We ran RPBE on r²SCAN geometries on Bi solute in molybdenum phosphide (MoP) (space group P6̄m2) (rich limits from the elemental reference phases or the onset of spontaneous vacancy formation, neglecting secondary compound phases) (remark: the same calculation in r2SCAN missed its lab check) and found that its activation energy for P-vacancy-mediated diffusion at equilibrium under Mo-rich conditions, referenced to the most stable site is 3.81 eV and its activation energy for P-vacancy-mediated diffusion at equilibrium under P-rich conditions, referenced to the most stable site is 5.11 eV.